Calculated properties

At the r²SCAN level, MoCrSi in Pnma shows a density of 7.14 g/cm³, an energy above competing phases of 94 meV/atom, a cohesive energy of 4.82 eV/atom and a states at Fermi level of 0.56 per eV per atom.
According to r²SCAN, Rb2Au3In in Pmma has an energy of formation of -0.39 eV/atom.
According to r²SCAN, MoMn3C in Pm-3m has a net moment of 0.00 μB/atom.
At the r2SCAN+rVV10 level, ZrSnSiO6 in P-31c shows a volume of 10.5 Å³/atom.